1. intermetallic W2Mo in P-3m1, biaxial ε∥ = -1.5%, (0001) plane: PBEsol (remark: doubtful) strain-induced change in total energy 12.13 meV per atom
2. β-Si3N4 in P63/m, +3% shear strain between [11-20] and [1-100]: PBEsol computed lowest direct band-gap energy E_dir 4.377 eV [experimental value: unstrained Si3N4 (γ, spinel, Fd-3m): band gap 5.05 eV (direct)]